DFT results

We ran DFT-PBEsol on Ti3Cr5 (Im-3m) (remark: doubtful) and found that its mean atomic volume is 12.8 Å³ per atom.
When C2H18CdN2O12S2 (P-1) (at 1 GPa) is calculated with DD-RSH-CAM+SOC, the calculated Eg^dir is 10.11 eV.
We ran DFT-PBEsol on BaLaFeTaO6 (I-4) (-2.4% uniaxial strain along [100]) and found that its c-axis length is 8.223 Å, its density ρ is 7.900 g cm⁻³, its average nearest-neighbor distance ⟨dNN⟩ is 2.114 Å, its distance from oxygen to the closest atom in its first coordination shell is 1.985 Å, its largest O–ligand distance in the first coordination shell is 2.115 Å and its mean strain normal to the load axis is 0.773 %.
We ran DFT (r2SCAN) on beta′-TaRu (-1% biaxial strain parallel to (100)) and found that its reflectivity R(λ = 589 nm) is 48.74 %, its real part of the complex refractive index at 589 nm is 3.888, its extinction coefficient κ (λ = 589 nm) is 2.539, its real part of the complex refractive index at 193 nm is 1.604 and its extinction coefficient κ (λ = 193 nm) is 3.366.
We ran DFT (r2SCAN) on TaVNi6 (Pmm2, No. 25) (+3.6% biaxial strain parallel to (010)) and found that its largest Ni–ligand distance in the first coordination shell is 2.714 Å and its strain along the (010) plane normal is -2.301 %.
We ran vdW-DF2 on WMoSSe3 (P2_1/m, No. 11) and found that its mean atomic volume is 23.0 Å³ per atom.
We ran BEEF-vdW on Cu4BeZnGe2Se6Te2 (Pm) (-0.8% biaxial strain in the (001) plane) and found that its E(ε) − E(0) is 1.082 meV per atom and its average in-plane normal stress (+ tensile, − compressive) is -0.872 GPa.
When Ag6SeO6 (R-3, No. 148) (+1% biaxial strain parallel to (11-20)) is calculated with hybrid DFT (HSE06), the calculated Eg is 0.91 eV.
We ran DFT (r2SCAN) on Pt5NiAu4 (P4/mmm, No. 123) (remark: doubtful: it includes the strain energy of another functional's geometry) and found that its ΔEf is 0.03 eV atom⁻¹.
We ran DFT (r2SCAN) on TiW3S4Se4 (P3m1, No. 156) and found that its average DOS within approximately ±0.4 eV of the Fermi level is 0.124 states/eV per atom.
When InCuGa2Te4 (I-42m) is calculated with PET-OMat-S (machine-learned potential), the lowest Γ-point phonon frequency excluding acoustic modes (imaginary reported as negative) is -65.68 cm⁻¹.
When Ti3Al (P63/mmc) (+5.4% shear strain between [1-100] and [0001]) is calculated with WC, the calculated Eg is 0.00 eV. Measurements on unstrained Ti3Al (P63/mmc) find a band gap of 0 eV (metallic, no gap).
When Co4Ag3 (R-3m, No. 166) (uniaxially strained by -1.5% along [11-20]) is calculated with DFT (r2SCAN), the magnetic moment is 1.06 μ_B/atom.
We ran PET-OMAD-S (machine-learned potential) on Bi3Sb2Te2 (C2/m, No. 12) (remark: without LO-TO splitting) and found that its highest Γ-point phonon frequency is 139 cm⁻¹.
We ran r2SCAN+rVV10 on VSb3Se8 (R-3m, No. 166) and found that its average DOS within approximately ±0.4 eV of the Fermi level is 0.310 states/eV per atom, its spin polarization P close to the Fermi level is 12.14 % and its maximum local spin moment is 1.820 Bohr magnetons.
We ran MACE-MPA-0 (machine-learned potential) on ZrTiSnSe6 (P3m1, No. 156) (remark: doubtful: it includes the strain energy of another functional's geometry) and found that its ΔEf is -0.90 eV atom⁻¹.